Computed values

CsErS2 (P63/mmc) | r²SCAN+rVV10 (remark: without LO-TO splitting) | highest phonon wavenumber at q = 0 (without LO–TO splitting): 294 cm⁻¹
PtSn3S8 (R-3m) | r²SCAN and r²SCAN+rVV10 | static dielectric constant: 12
SrCaAs2 (P-62m), T/K = 600 | r²SCAN+rVV10 | median phonon MFP for thermal transport: 20 nm | v_median of heat-carrying phonons: 2.5 km s⁻¹ | median phonon scattering time for heat-carrying modes: 6.9 ps
LiPr2OsO6 (P21/c) | r²SCAN | Os–O nearest-neighbor distance: 1.96 Å | Li–O nearest-neighbor distance: 2.07 Å | Pr–O nearest-neighbor distance: 2.39 Å
SrPd2Si2 (I4/mmm) | r²SCAN | average linear thermal expansion coefficient at 100 K: 9.0 ×10⁻⁶ K⁻¹ | average linear thermal expansion coefficient at 200 K: 12.6 ×10⁻⁶ K⁻¹ | average linear thermal expansion coefficient at 300 K: 13.6 ×10⁻⁶ K⁻¹ | average linear thermal expansion coefficient at 400 K: 14.0 ×10⁻⁶ K⁻¹ | average linear thermal expansion coefficient at 500 K: 14.2 ×10⁻⁶ K⁻¹ | average linear thermal expansion coefficient at 700 K: 14.3 ×10⁻⁶ K⁻¹
BaPdTeO6 (P312), T/K = 300 | r²SCAN | median vg of heat-carrying phonons along the κ_max direction: 2.0 km s⁻¹ | median lifetime of heat-carrying phonons along the direction of highest thermal conductivity: 11 ps
CrTiVSe4 (Cm) | r²SCAN and PBEsol+U | elastic stiffness C11: 119 GPa | elastic stiffness C12: 33.8 GPa | elastic stiffness C13: 30.1 GPa | elastic stiffness C22: 125 GPa | elastic stiffness C23: 37.1 GPa | elastic stiffness C33: 141 GPa
kesterite-type copper zinc tin sulfide, electron carriers | r²SCAN + SOC (remark: The undoped crystal's own electrons and holes change the coefficient by 10 μV/K or more up to 10¹⁸ per cm³ at 600 K and up to 10¹⁹ at 900 K, and the second set's often at heavier doping and lower temperature too. Those values hang on the gap, and on giving electrons and holes the same relaxation time. r2SCAN usually makes a gap too narrow. HSE06 gives these bands a gap of 1.32 eV) | peak τ-scaled power factor σS²/τ at 300 K: 4.1 ×10¹⁰ W/(m K² s) | peak τ-scaled power factor σS²/τ at 600 K: 13 ×10¹⁰ W/(m K² s) | peak τ-scaled power factor σS²/τ at 900 K: 23 ×10¹⁰ W/(m K² s)